[r2SCAN+rVV10] AuBa₂Se (Cmcm, orthorhombic): 5p orbital population per Ba atom (occupied states) = 6.0, occupied Ba 5p band center relative to the Fermi level = -14.43 eV, 5d orbital population per Au atom (occupied states) = 9.8, occupied Au 5d band center relative to the Fermi level = -4.70 eV, 4p orbital population per Se atom (occupied states) = 5.5, occupied Se 4p band center relative to the Fermi level = -3.50 eV
[r²SCAN] Nb7O13 (P-1): 4d orbital population per Nb atom (occupied states) = 3.0, occupied Nb 4d band center relative to the Fermi level = -4.92 eV, 2p orbital population per O atom (occupied states) = 4.9, occupied O 2p band center relative to the Fermi level = -6.01 eV